crystal & space group & functional & near-Fermi-level density of states (DOS, window half-width ≈ 0.2 eV) [states/eV per atom] & mean Fermi speed [10⁵ m/s] & spin polarization near the Fermi level [%] & maximum spin magnetic moment on a single atom [Bohr magnetons] \\
\hline
Ru$_{2}$CoSi & F-43m & SCAN & 0.600 & 3.520 & 12.00 & 1.725 \\